DFT results

compound & symmetry & system & functional & remark & site-projected net spin of p character (PAW sphere) [electrons] \\
\hline
monoclinic HfO2 & P21/c & Mg on Hf's site next to Sc on Hf's site, charge 0, spin 1/2, about C1 symmetry, nucleus: O with 3 Hf at 2.05 to 2.12 Å, 3.26 Å from the atom with the most spin & HSE06 & - & 0.046 \\
HfZrO4 & Pc & Rh on Hf's site, polar orthorhombic phase, Hf and Zr in alternate (001) planes, charge -2, spin 1/2, about C1 symmetry, nucleus: O with 2 Zr at 2.14 to 2.22 Å, 1 Rh at 2.15 Å and 1 Hf at 2.22 Å, 2.15 Å from the atom with the most spin & HSE06 & - & 0.002 \\
c-BN & - & pair made of H in an interstitial position and N-site C, charge -1, spin 1/2, about Cs symmetry, nucleus: N with 4 B at 1.55 to 1.57 Å, 2.54 Å from the atom with the most spin & HSE06 & this charge is never the stable one & 0.004 \\
rutile O$_{2}$Sn & P4$_{2}$/mnm & Sn-site Hg, charge +1, spin 1/2, about C2h symmetry, nucleus: O with 1 Hg at 2.04 Å and 2 Sn at 2.11 Å, 3.01 Å from the atom with the most spin, mean of 2 alike & HSE06 & - & 0.029 \\
monoclinic O$_{2}$Zr & - & O-site Se, charge +3, spin 1/2, on the O site with 3 Zr at a mean 2.09 Å, about C1 symmetry, nucleus: O with 1 Se at 1.90 Å and 3 Zr at 2.23 to 2.26 Å, 1.9 Å from the atom with the most spin & HSE06 & this charge is never the stable one & 0.069 \\
β-Ga$_{2}$O$_{3}$ & - & pair made of Ga-site In and Ga-site Ca, charge +1, spin 1, on the Ga site with 6 O at a mean 2.00 Å and the Ga site with 6 O at a mean 2.00 Å, about C1 symmetry, nucleus: O with 2 Ga at 1.91 to 2.08 Å and 1 Ca at 2.32 Å, with the most spin & HSE06 & - & 0.683 \\
wurtzite AlN & - & Al-site Li, charge 0, spin 1, about Cs symmetry, nucleus: N with 4 Al at 1.89 Å, 2.9 Å from the atom with the most spin, mean of 5 alike & HSE06 & - & 0.033 \\
alpha-quartz O$_{2}$Si & P3$_{2}$21 & pair made of Si-site P and Si-site Hf, charge 0, spin 1/2, about C1 symmetry, nucleus: O with 1 Si at 1.62 Å and 1 P at 1.65 Å, 1.65 Å from the atom with the most spin & HSE06 & this charge is never the stable one & 0.099 \\
α-Al$_{2}$O$_{3}$ & R-3c & pair made of the O self-interstitial and Al-site La, charge +2, spin 1, about C1 symmetry, nucleus: O with 3 Al at 1.85 to 1.94 Å, 1 O at 2.10 Å and 1 La at 2.25 Å, 2.1 Å from the atom with the most spin & HSE06 & - & 0.295 \\
wurtzite GaN & P63mc & Al on Ga's site next to Mg on Ga's site, charge 0, spin 1/2, about C1 symmetry, nucleus: N with 3 Ga at 1.90 to 1.91 Å and 1 Mg at 2.05 Å, with the most spin & HSE06 & may not be the lowest state of this charge; not fully relaxed; the cell is far too small for this state & 0.042 \\
HfSiO4 & I41/amd & vanadium (V, which isn't a vacancy) on Hf's site, charge -2, spin 3/2, about C2v symmetry, nucleus: O with 1 Si at 1.60 Å, 1 Hf at 2.16 Å and 1 V at 2.22 Å, 2.22 Å from the atom with the most spin, mean of 2 alike & HSE06 & - & 0.002 \\
cubic O$_{3}$Y$_{2}$ & Ia-3 & Y-site Zn, charge -2, spin 1/2, on the Y site with 6 O at a mean 2.28 Å, about C1 symmetry, nucleus: O with 1 Zn at 2.01 Å and 3 Y at 2.23 to 2.29 Å, 2.01 Å from the atom with the most spin & HSE06 & this charge is never the stable one & 0.047 \\
beta-N$_{4}$Si$_{3}$ & - & pair made of Si-site Ti and a Si antisite on the N site, charge +3, spin 1, on the N site with 3 Si at a mean 1.74 Å, about Cs symmetry, nucleus: N with 3 Si at 1.74 to 1.78 Å and 1 Ti at 2.59 Å, 2.59 Å from the atom with the most spin, mean of 2 alike & HSE06 & - & 0.002 \\
periclase (MgO) & - & pair made of O-site N and Mg-site Ga, charge -1, spin 1/2, about C4v symmetry, nucleus: O with 5 Mg at 2.02 to 2.11 Å and 1 Ga at 2.22 Å, 2.22 Å from the atom with the most spin, mean of 4 alike & HSE06 & this charge is never the stable one & 0.040 \\